DFT results

[r2SCANh] BiInS2 in P2_1/m: ΔH_f = -0.56 eV/atom
[r²SCAN] CaMgPd in Pnma: net spin moment = 0.00 Bohr magnetons per atom
[the study of doping limits (r2SCAN, against HSE06's band edges)] Na2Nd2PtO6 in C2: n-type Fermi-level limit below E_C = 1.90 eV, E_pin(p-type) − E_VBM = 1.05 eV
[r²SCAN] CaPtAl3 in I4mm, neutral point defect v_Al: vacancy-induced change in total magnetic moment = 0.00 μ_B
[r2SCAN+D4] AuGeSe in Pbcn: ΔH_f = -0.20 eV/atom
[r²SCAN] Zr12Cu12O4S in R3m, no spin: V/N = 14.8 Å³ per atom
[HSE] InRhO3 in Pnma: calculated direct band gap = 2.19 eV, bandgap calculated with spin–orbit coupling (SOC) = 2.17 eV
[r2SCANh] Ca8Mg8SbO4(AsO4)7F8 in C2: ΔH_f = -2.73 eV/atom
[HSE] LaBr2F in P6_3/mmc: calculated VBM–CBM gap = 5.11 eV
[r2SCAN+rVV10, against HSE06's band edges] α-arsenic triselenide, point defect Ge_As: trap depth of the deepest defect level, relative to the nearest band edge = 0.73 eV, E_C − E_D = 1.30 eV, acceptor charge transition level referenced to the VBM = 0.73 eV, classical energy barrier to non-radiative capture at the defect = 0.31 eV, peak position of the acceptor luminescence band = 0.78 eV
[r²SCAN] Cs3BiSe3 in P213: V/N = 44.0 Å³ per atom
[r²SCAN] Ti3Rh2In3 in P-62m: ΔH_f = -0.56 eV/atom
[HSE06, as a correction to r2SCAN+rVV10] ScHBr2 (0001) surface in P6_3/mmc: ionisation energy calculated with HSE06 = 6.62 eV, HSE06 electron affinity = 3.10 eV
[HSE] AgCr(SO4)2 in C2/m: calculated VBM–CBM gap = 4.24 eV
[r²SCAN] In31TaS32 in Cm (remark: the magnetic order is undecided): maximum local magnetic moment = 0.84 μ_B, saturation magnetization = 0.02 T, min(E_non-FM) − E_FM = 0.0 meV per magnetic atom
[r²SCAN] CdIn2SnN4 in I-42m: volumetric mass density = 6.88 g/cc, ΔE vs. competing phases = 71 meV atom⁻¹, cohesive energy E_c = 3.52 eV/atom, DOS at the Fermi level = 0.00 per eV per atom
[r2SCAN+rVV10] 24R-SiC in R3m: bulk elastic modulus = 230 GPa; vs measured: SiC (phase not stated): bulk modulus 230.2 GPa (Birch-Murnaghan fit to 68.4 GPa with K0' = 4, diamond anvil cell compression)
[HSE] Bi4Te3Se3 in R3m: calculated direct band gap = 0.63 eV, bandgap calculated with spin–orbit coupling (SOC) = 0.16 eV
[r²SCAN] yttrium fluorosulfide in Cmcm: volumetric mass density = 3.76 g/cc, ΔE vs. competing phases = 30 meV atom⁻¹, cohesive energy E_c = 5.97 eV/atom; vs measured: YSF (hexagonal β, P63/mmc): density 3.97 g/cm³ (X-ray density)
[r²SCAN] Ba3Hf2Se7 (0 0 1) surface in I4/mmm: γ_surf = 0.31 J/m2
[r2SCAN+rVV10] RuIn15Ga16Sb32 in C2: V/N = 31.2 Å³ per atom
[r2SCAN+U] double perovskite Ca2ZnWO6: V/N = 11.7 Å³ per atom
[RPBE] RuZn3 (1 1 4) surface in I4/mmm, slab: large: H2O adsorption energy (RPBE) = -0.10 eV, NH3 adsorption energy (RPBE) = -0.51 eV, RPBE adsorption energy difference (H2O minus NH3) = 0.417 eV
[r²SCAN] lithium zinc germanate in Pc: ΔH_f = -2.04 eV/atom